Q: What does DD-PBE0 on HSE06 geometries give for the gallium vacancy complexed with scandium on the gallium site in α-GaN (charge -1, spin 1, about Cs symmetry, nucleus: Sc with 4 N at 1.97 to 2.16 Å, part of the defect, 4.56 Å from the atom with the most spin) (remark: not checked against measurements; the sign means little, as η is near 1)?
A: The quadrupole coupling eQVzz/h of ⁴⁵Sc is 23.4 MHz.

Task: estimate the HSE06 result for the oxygen vacancy complexed with scandium on the zirconium site in m-ZrO2 (charge 0, spin 1/2, on the O site with 3 Zr at a mean 2.09 Å, about C1 symmetry, nucleus: Sc with 6 O at 2.06 to 2.22 Å, part of the defect, 4.16 Å from the atom with the most spin) (remark: not checked against measurements).
Answer: quadrupole coupling eQVzz/h of ⁴⁵Sc -29.1 MHz and field-gradient asymmetry η 0.20